Within HSE06+D3, YZnPSe (space group R-3m, rhombohedral) is found to have a volume per atom of 23.2 Å³/atom.